First-principles data

When TiAu4Zn3 [Cmmm, no. 65] is calculated with BEEF-vdW, the calculated band gap is 0.00 eV.
We ran DFT-HSE06 on the (11-20) surface of Fe2Co2Ni [R3m] (3.7 Å film) and found that its DOS within ~0.2 eV of EF is 0.228 states/eV per atom, its electron spin polarization in an energy window around EF is -10.62 % and its maximum site-projected spin moment is 3.325 Bohr magnetons.
We ran vdW-DF-cx on the (100) facet of CSi7 [C2/m, no. 12] (7.5 Å film) (remark: doubtful: it includes the strain energy of another functional's geometry) and found that its surface energy per unit area is 0.16 J/m².
We ran DFT-PBEsol on Ti2CoPd [Cmmm] and found that its volume per atom is 13.8 Å^3/atom.